DFT results

1. La2O3(0001) (hexagonal, hydroxylated, 10.0 OH/nm²), surface O atom (bonded to H and 3 La, and to Zr of the adsorbate; donating an H bond to O; 0.1 Å below the adsorbate-free surface's top heavy atom) beside the adsorbed product of the step O-Zr(NMe2)3* + H2O → O-Zr(NMe2)2(OH)* + HNMe2 (earlier: Zr(NMe2)4 binds at O-H and loses NMe2 as HNMe2), coverage 0.83 per nm²: r²SCAN on r²SCAN+rVV10 geometries (remark: one of several forms of this termination; the surface is metastable, as it has a lower form; the product may have lower forms; a little less sure, as it converged slowly) Bader atomic charge q(O) in the core-hole final state, hole charge counted -0.86 e
2. hydroxylated m-HfO2(001) slab with 7.6 bridge-bonded OH per nm² of surface, surface O atom (bonded to H and 2 Hf, and to Hf of the adsorbate; 0.2 Å above the adsorbate-free surface's top heavy atom) beside intact adsorbed HfCp(NMe2)3, coverage 0.95 per nm²: r²SCAN on r²SCAN+rVV10 geometries (remark: partly dissociated, with a bond stretched by over 18%; at best metastable, as a reacted form is lower) O Bader charge (ground state) -1.36 e, Bader atomic charge q(O) in the core-hole final state, hole charge counted -0.85 e